First-principles data

- V3Se4 (space group P63/m), (0001) surface, 6.6 Å film: vdW-DF3-opt1 electronic DOS in a window of about ±0.2 eV centered on the Fermi energy 0.994 states/eV per atom
- Al₈Rh₂Fe, (001) film, film thickness ~11 Å, plane indexed on the ordered lattice: SCAN+rVV10 (remark: not the ground state) electronic DOS in a window of about ±0.2 eV centered on the Fermi energy 0.246 states/eV per atom, largest local spin magnetic moment μ_spin 1.667 μ_B
- (110) Ru₃GeSi₂ surface (space group P4/mmm, #123), film 8.3 angstroms in thickness: r2SCAN electronic DOS in a window of about ±0.2 eV centered on the Fermi energy 0.439 states/eV per atom
- (110) α-iron disilicide surface, film 5.7 angstroms in thickness: HSE06 electronic DOS in a window of about ±0.2 eV centered on the Fermi energy 0.488 states/eV per atom